Simulation summary

Task: estimate the HSE03 result for a (11-20)-oriented Mn3Co3Si2 surface (R3m) (3.9 Å slab).
Answer: density of states N(E) averaged over approximately EF ± 0.2 eV 0.280 states/eV per atom and highest spin moment of any atom 4.236 μ_B